{"formula": "Rh", "sg": "#225", "case": "free-standing (111) slab, 3.08 nm thick,, 14 layers of atoms, upper face decorated with ordered oxygen adatoms (8 nm⁻²), J ∥ [10-1], T = 300 K, decomposed by projected weight in spheres around the atoms", "xc": "r²SCAN", "share of the ballistic conductance carried by surface states (over 75% of their weight within 5 Å of the surface) [%]": 0.0}